## an O vacancy with added N near the interface of amorphous Al2O3 on SnO(001), 2.7 Å into the SnO from interface 1
HISS results
remark: one site in one model; shallow levels aren't counted
stable charge state across the SnO band gap: -1 e